Calculated properties

amorphous oxide of In and Zn in the atomic ratio 1:2, Zn atom (bonded to 4 O; 2.59 Å from the defect) at interstitial H (charge +1; as a hydroxyl; nearest metals Zn at 2.3 Å, Zn at 2.4 Å, Zn at 2.6 Å, Zn at 2.6 Å and Zn at 2.6 Å) / LAK on r2SCAN geometries (remark: such values missed their lab check; a learned potential made the glass) / ⁶⁷Zn C_Q 25.4 MHz
monoclinic Ga2O3, F–Zn complex (F_O–Zn_Ga), charge 0, on the O site with 3 Ga at 1.84 to 1.94 Å and the Ga site with 4 O at 1.84 to 1.87 Å, atom: O with 2 Ga at 1.81 to 1.88 Å and 1 Zn at 1.87 Å, 1.9 Å from the defect / r2SCAN / ground-state partial charge on oxygen from Bader analysis -1.29 e / Bader charge difference Δq of O (defective minus pristine crystal) 0.01 e
baddeleyite (ZrO2), S substitutional on O, charge -1, spin 1/2, on the O site with 3 Zr at a mean 2.09 Å, about C1 symmetry, nucleus: Zr with 7 O at 2.07 to 2.28 Å, 3.17 Å from the atom with the most spin / HSE06 (remark: hardly checked against measurements for such a metal; the orbital term is left out, and may be large; the isotropic part lacks core polarization) / ⁹¹Zr dipolar hyperfine term T (A∥ = a_iso + 2T) -6.45 MHz
gaseous InCl(OtBu), name: (tert-butoxo)chloroindium / binary-encounter-Bethe (BEB) theory on G0W0 levels//ωB97X-D3(BJ) (remark: not checked against measurements) / total cross section for ionization by electron impact at 70 eV 21.1 Å² / total cross section for ionization by electron impact at 100 eV 20.7 Å² / total cross section for ionization by electron impact at 200 eV 16.6 Å² / total cross section for ionization by electron impact at 500 eV 9.93 Å² / total cross section for ionization by electron impact at 1000 eV 6.07 Å²